{"formula": "monoclinic alumina", "sg": "C2/m", "experiment": "Al2O3 (phase not stated): density 3.97 g/cm³ (fibre), cohesive energy 3077 kJ/mol, or 6.378 eV per atom (atomization enthalpy at 298 K, from tabulated formation and atomization enthalpies, thermochemical cycle)", "xc": "DFT (r2SCAN)", "mass per unit volume [g/cm^3]": 3.43, "energy relative to the most stable decomposition products [meV atom⁻¹]": 77, "cohesive energy of the solid [eV per atom]": 6.37}
{"formula": "Mg4HgCd4S9", "sg": "P3m1", "case": "temperature: 300", "xc": "DFT (r2SCAN)", "r2SCAN Boltzmann-transport lattice thermal conductivity κ_l along the best-conducting direction at 300 K [W m-1 K-1]": 6.11, "average lattice thermal conductivity κ_L at 300 K without isotope scattering (Boltzmann transport equation, r2SCAN) [W m-1 K-1]": 4.64, "fractional four-phonon contribution to the inverse lifetime of heat-carrying phonons at 300 K from Boltzmann transport theory at the r2SCAN level [%]": 18.4, "MFP below which phonons contribute 50% of κ_lat at 300 K (r²SCAN, BTE) [nm]": 17.6, "r2SCAN phonon thermal conductivity in the a direction at 300 K from Boltzmann transport theory [W m-1 K-1]": 6.11, "b-axis κ_l at T = 300 K obtained by solving the BTE with the r²SCAN functional [W m-1 K-1]": 6.11}